Calculated properties

Sc3As2S (space group P-3m1); PBEsol; ΔEf: -1.64 eV/atom
La₂InGe (space group Amm2, #38); HSE06 (remark: doubtful: it includes the strain energy of another functional's geometry); ΔEf: -0.79 eV/atom
AgBi3O6 (space group P2/m); PBEsol; ΔEf: -0.96 eV/atom
TlAsS₂ (space group R3m, #160); MACE-MPA-0 (machine-learned potential); ΔEf: -0.18 eV/atom